[r2SCAN+rVV10] AlCl3 on the TiN(111) surface passivated by a complete layer of NH where the next N layer would be, adsorbed without dissociation, 1.08/nm² (remark: an idealized termination; a bond of the surface opens): d_min(Al_ads-N_surf) = 1.86 Å, minimum H-bond length, surface N-H···Cl (H···acceptor distance) = 2.30 Å, maximum change in Al–Cl bond length upon adsorption = 0.115 Å
[r2SCAN+rVV10] AlCl3 adsorbed on amorphous Si3N4 (NH2: 4.3 nm⁻², NH: 4.3 nm⁻²), adsorbed without dissociation, 0.86/nm² (remark: one small patch, and a learned potential made the glass; the surface is metastable, as it has a lower form): d_min(Al_ads-N_surf) = 1.91 Å, minimum H-bond length, surface N-H···Cl (H···acceptor distance) = 2.43 Å, maximum change in Al–Cl bond length upon adsorption = 0.085 Å
[r2SCAN+rVV10] AlCl3 adsorbed on NH2/NH3-terminated AlN(0001), 3 NH2 and 1 NH3 per 4 top Al atoms, adsorbed without dissociation, 1.00/nm² (remark: the slab has an unscreened polarization field): d_min(Al_ads-N_surf) = 2.05 Å, minimum H-bond length, surface N-H···Cl (H···acceptor distance) = 2.11 Å, maximum change in Al–Cl bond length upon adsorption = 0.250 Å
[r2SCAN+rVV10] AlCl3 on the 2×1 Si(100) surface, each dimer half NH2- and half H-terminated, with the NH2 ends all on one side of the row, adsorbed without dissociation, 0.85/nm²: d_min(Al_ads-N_surf) = 1.95 Å, minimum H-bond length, surface N-H···Cl (H···acceptor distance) = 2.47 Å, maximum change in Al–Cl bond length upon adsorption = 0.067 Å